Computed values

Ba₆Se₃S₂ (C2, No. 5) by SOGGA11 -> energy of mixing from Ba6S5 and Ba6Se5 in the C2/m structure 1.148 meV/atom